Calculated properties

zinc-blende InP in F-43m, Sb on In's site, charge +2, no free-carrier scattering by PBEsol (partly with r²SCAN force constants) + T-matrix and Boltzmann transport (remark: the same calculation in r2SCAN missed its lab check on dopants that give free carriers; the defect's scattering is probably a little low) -> defect density threshold for 10% suppression of κ<sub>ph</sub> at T = 300 K 1.4e+19 per cm³, defect density threshold for 50% suppression of κ<sub>ph</sub> at T = 300 K 2.6e+20 per cm³
gaseous W(vtms)(CO)5, vtms: vinyltrimethylsilane by ωB97M-V//PBE0-D3(BJ) -> electronic ground-state spin multiplicity 1
V_O in a-In-Zn-O (In:Zn = 1:1), 162-atom supercell, sample 1, E<sub>F</sub> at the CBM, referenced to ½O<sub>2</sub> by r²SCAN (remark: a learned potential made the glass; not checked against measurements; corrected for the glass's own relaxation) -> E<sub>f</sub> + E<sub>m</sub> (lowest formation energy, long-range migration barrier), q = +2 2.60 eV
the reaction Co(iPr-dad)* → Co(CH3CH(CH3)NCHCNCH(CH3)CH3)* + H* on Si-terminated CoSi2(111), iPr-dad: 1,4-diisopropyl-1,4-diazabutadiene by rev-vdW-DF2 (remark: this method missed its lab check; the barrier may be too low, as DFT didn't follow the whole path) -> barrier height from the adsorbed reactant to the transition state 1.00 eV